Computed values

With AM05, we obtain for Nb5BGe3 (No. 193) a DOS within ~0.4 eV of EF of 0.497 states/eV per atom.

With r2SCAN+rVV10, we obtain for Ca3GeN (Pm-3m) a DOS within ~0.4 eV of EF of 0.636 states/eV per atom.

Calculations on the neutral In self-interstitial in Ca5In (No. 123) (periodic cell with 24 atoms) with OFR2 yield a DOS within ~0.4 eV of EF of 0.920 states/eV per atom.

Calculations on La substituting for Hf in Hf2Cr3Si (P63/mmc) (1 in 12) with optB88-vdW yield a DOS within ~0.4 eV of EF of 0.903 states/eV per atom.

Calculations on La2Ir3AgSb4 (No. 115) with rev-vdW-DF2 yield a DOS within ~0.4 eV of EF of 0.477 states/eV per atom.

Calculations on an Al dopant on a Si site (next to 6 Fe, 1 Ir and 6 Si) in Fe3IrSi4 (No. 146) (1 out of 16) with r2SCAN meta-GGA yield a DOS within ~0.4 eV of EF of 0.434 states/eV per atom, a spin polarization near the Fermi level of -52.63 % and a total magnetic moment per cell of 13.71 μB.

Calculations on a Se dopant on a Te site in Y4As3Te (No. 194) (1 out of 6) with HSE06 hybrid DFT yield a DOS within ~0.4 eV of EF of 0.215 states/eV per atom.

Calculations on a Ta dopant on a Ca site in Ca2Pd3Ga (No. 166) (12.5% Ta-doped) with r2SCAN meta-GGA yield a DOS within ~0.4 eV of EF of 0.476 states/eV per atom.

Calculations on Fe2PdNi (No. 139) with DFT (PBEsol) yield a DOS within ~0.4 eV of EF of 0.747 states/eV per atom, a spin polarization near the Fermi level of -41.76 % and a maximum local spin moment of 2.772 μB.

Calculations on Ta2Re3W2 (No. 8) with r2SCAN meta-GGA yield a DOS within ~0.4 eV of EF of 0.551 states/eV per atom and an energy relative to the composition-weighted average of Ta2W5 and Ta2Re5 in their C2/m forms of -54.90 meV/atom.

With DFT (PBEsol), we obtain for a La dopant on a Ti site in gamma TiAl (1 out of 16) a DOS within ~0.4 eV of EF of 0.902 states/eV per atom.

Calculations on ordered Sn0.25Ge1.75Te (No. 8) with SCAN+rVV10 yield a DOS within ~0.4 eV of EF of 0.155 states/eV per atom.

Calculations on a Cd dopant on a Mg site (site 1 of 2) in Mg3Pt12Ge (No. 123) (1 out of 6) with DFT (PBEsol) yield a DOS within ~0.4 eV of EF of 0.690 states/eV per atom.

With DFT (PBEsol), we obtain for IrNi5CuAu (Immm) (remark: doubtful) a DOS within ~0.4 eV of EF of 1.542 states/eV per atom, a spin polarization near the Fermi level of -18.26 % and a maximum local spin moment of 0.295 μB.

Calculations on CaInGe (P63/mmc) with DFT (PBEsol) yield a DOS within ~0.4 eV of EF of 0.226 states/eV per atom.

Calculations on N substituting for O (next to 2 Cu) in Ba2CuO3 (Immm) (16.7% N) with DFT (PBEsol) yield a DOS within ~0.4 eV of EF of 0.355 states/eV per atom.

With N12, we obtain for GeSi2C2Sn (P63mc) (remark: doubtful) a DOS within ~0.4 eV of EF of 0.126 states/eV per atom.

Calculations on Ta2WCN2 (No. 1) with DFT (PBEsol) (remark: doubtful: it relaxed to a cell whose proportions differ from the given one's by over 8%) yield a DOS within ~0.4 eV of EF of 0.154 states/eV per atom.

Calculations on a Ni dopant on a Mn site (site 2 of 3) in Mn4CrO8 (No. 12) (1 out of 8) with DFT (PBEsol) (remark: not the ground state) yield a DOS within ~0.4 eV of EF of 0.444 states/eV per atom, a spin polarization near the Fermi level of -9.91 %, a total magnetic moment per cell of 30.65 μB and a maximum local spin moment of 3.723 μB.

With r2SCAN meta-GGA, we obtain for a Hf dopant on a Sc site in ScZrRuCo (No. 99) (1 out of 8) a DOS within ~0.4 eV of EF of 0.403 states/eV per atom, a spin polarization near the Fermi level of 31.71 %, a total magnetic moment per cell of 3.893 μB and a maximum local spin moment of 1.283 μB.

With r2SCAN meta-GGA, we obtain for a Mo dopant on a Ta site (site 2 of 7) in ordered Ta0.9375Nb0.0625 (No. 65) (1 out of 45) a DOS within ~0.4 eV of EF of 1.271 states/eV per atom.

Calculations on a neutral Co antisite on the Nb site in NbRhCoGa (No. 119) (periodic cell with 32 atoms) with DFT (PBEsol) yield a DOS within ~0.4 eV of EF of 0.627 states/eV per atom.

With DFT (PBEsol), we obtain for a neutral missing O atom in VGeO4 (No. 82) (periodic cell with 30 atoms) a DOS within ~0.4 eV of EF of 0.359 states/eV per atom, a spin polarization near the Fermi level of 89.53 %, a total magnetic moment per cell of 5 μB and a maximum local spin moment of 1.201 μB.

Calculations on an As dopant on a Sb site in Ni9Zn2Sb (No. 123) (1 out of 4) with r2SCAN+rVV10 yield a DOS within ~0.4 eV of EF of 0.745 states/eV per atom, a spin polarization near the Fermi level of -46.29 %, a total magnetic moment per cell of 11.91 μB and a maximum local spin moment of 0.538 μB.

Calculations on a neutral Co vacancy in Sr2CoAuN (P4/mmm) (30-atom cell) with r2SCAN+rVV10 (remark: doubtful: the cells may be in different spin or electronic states, so their differences needn't come from the stated change) yield a DOS within ~0.4 eV of EF of 0.375 states/eV per atom.

With HSE06 hybrid DFT, we obtain for hcp In (No. 194) a DOS within ~0.4 eV of EF of 0.425 states/eV per atom.

Calculations on Au3Cu8 (No. 12) with HSE12 yield a DOS within ~0.4 eV of EF of 0.216 states/eV per atom.

With HSE06 hybrid DFT, we obtain for a neutral C interstitial in Ca3MgPd8 (No. 8) (periodic cell with 36 atoms) a DOS within ~0.4 eV of EF of 0.353 states/eV per atom.

Calculations on a neutral Hf-on-Pt antisite in Hf2PtAl2 (P4/mbm) (40-atom cell) with r2SCAN meta-GGA yield a DOS within ~0.4 eV of EF of 0.483 states/eV per atom.

With DFT (PBEsol), we obtain for a neutral Al antisite on the Cu site (next to 8 Al and 3 Cu) in Ni2Cu4Al9 (No. 164) (periodic cell with 45 atoms) a DOS within ~0.4 eV of EF of 0.274 states/eV per atom.

Calculations on Mn2Fe4GeGa (No. 38) with optB88-vdW yield a DOS within ~0.4 eV of EF of 0.951 states/eV per atom, a spin polarization near the Fermi level of 1.45 % and a maximum local spin moment of 1.872 μB.

With DFT (PBEsol), we obtain for Zn substituting for Al (site 1 of 2) in MnAl3 (I4/mmm) (1 in 27) (remark: doubtful: the average over energy may be far from the value at the Fermi level itself, and can even change the other way) a DOS within ~0.4 eV of EF of 0.358 states/eV per atom and a spin polarization near the Fermi level of 1.70 %.